hexagonal YRh5 [P6/mmm] by r2SCAN meta-GGA -> density 10.04 g/cc, decomposition energy ΔEd (compound minus competing phases) 79 meV atom⁻¹, cohesive energy of the solid 5.54 eV per atom, DOS at the Fermi level 1.16 per eV per atom